{"compound": "HfBi", "space_group": "Pmmn", "method": "r2SCAN+rVV10", "elastic tensor component C44 [GPa]": 14.6, "elastic tensor component C55 [GPa]": 13.8, "elastic tensor component C66 [GPa]": 57.1}
{"compound": "LaRhSn₂", "space_group": "Cmcm", "method": "r²SCAN", "shortest Rh–Sn distance [angstrom]": 2.64, "shortest La–Sn distance [angstrom]": 3.24, "shortest La–Rh distance [angstrom]": 3.44}
{"compound": "BaAg₂GeS₄", "space_group": "I4̄2m", "method": "r²SCAN", "hole effective mass in the ab plane [mₑ]": 0.50, "hole effective mass along [001] [mₑ]": 0.90}
{"compound": "Ba₂Cu₂Al", "space_group": "Immm", "method": "r²SCAN", "CIELAB lightness": 80, "a*": -3, "b*": 10, "C*_ab": 10}
{"compound": "Rb₂GeTeO₆", "space_group": "R3", "method": "r2SCAN shifted to the HSE06 gap", "threshold energy for direct absorption of 1 per micrometer [eV]": 5.16, "computed absorption onset energy minus bandgap [eV]": 0.58, "threshold energy for direct absorption of 10 per micrometer [eV]": 5.47, "direct absorption coefficient at 589 nm [per μm]": 0.00, "maximum theoretical PV efficiency for a 0.5-micrometer-thick absorber (direct absorption only) [%]": 0.0}
{"compound": "Zr₆Rh₅Zn", "space_group": "Immm", "method": "r²SCAN", "computed energy gap [eV]": 0.00}
{"compound": "PtGeTe", "space_group": "P2₁3", "method": "r2SCAN + SOC", "magnitude of the valence-band spin splitting [meV]": 28, "magnitude of the conduction-band spin splitting [meV]": 60}
{"compound": "Zn(NO₃)₂·2H₂O", "space_group": "P2₁/c", "method": "r2SCAN+rVV10", "shortest H–O distance [angstrom]": 0.97, "shortest N–O distance [angstrom]": 1.22, "shortest Zn–O distance [angstrom]": 2.02}